Task: estimate the r2SCAN result for an In dangling bond (backed by two P and one O) with Si in place of the In near the interface of Al2O3 on In-terminated InP(001) (0.3 Å into the InP from interface 2, the lower cation-terminated (001) face of InP against Al2O3) (remark: one site in one model; the defect moves or rebonds away from this site; not checked against measurements).
Answer: passivation reaction energy (negative if exothermic) exchanging atoms with Si and tetragonal In (Fermi level at mid-gap of InP) 0.02 eV